DFT results

Q: What does hybrid DFT (HSE06) give for tetragonal BaMgGa (P4/nmm) (remark: doubtful: it includes the strain energy of another functional's geometry)?
A: The formation enthalpy is -0.33 eV per atom.

Task: estimate the DFT (LDA) result for MgPtAgIn (F-43m).
Answer: formation enthalpy -0.48 eV per atom

Q: What does hybrid DFT (HSE06) give for LaGa2AlSb4 (C2/m)?
A: The formation enthalpy is -0.23 eV per atom.

Q: What does PET-MAD-S 1.6 (machine-learned potential) give for Ca2Ru4Ge2AsP (Amm2)?
A: The formation enthalpy is -0.74 eV per atom.